DFT results

Calculations on Mn_Au in purple plague (AuAl2) (Fm-3m) (chemical-potential range limited by precipitation of the pure elements or by vacancies forming spontaneously, without other compounds as competing phases) with DFT-r2SCAN (remark: not checked against measurements) yield a dissolution energy of Mn from bulk Mn (Au-rich) of 2.02 eV and a dissolution energy of Mn from bulk Mn (Al-rich) of 0.57 eV. With rev-vdW-DF2, we obtain for Ru(CH3)Cl(CO)3 adsorbed on the Al/Ru termination of RuAl(110) (remark: this method missed its lab check) a formation energy relative to Ru(s), CH4(g), H2O(g), HCl(g) and H2(g) of 2.15 eV. Calculations on Al_i in cubic boron arsenide (F-43m) (in the lowest-energy configuration along its migration path) with DFT-HSE06 (remark: not checked against measurements) yield a triply degenerate eigenvalue of the elastic dipole tensor (q = +3, EF = Ev, > 0 for dilatation of the crystal) of 15.0 eV. Calculations on Na/Al co-doped zinc-blende ZnO (8.33% Na and 8.33% Al, as fractions of cation sites) (unstressed, disorder represented by a single Zn40Na4Al4O48 quasirandom cell) with r2SCAN+rVV10 yield a volume per cation of 23.52 Å3.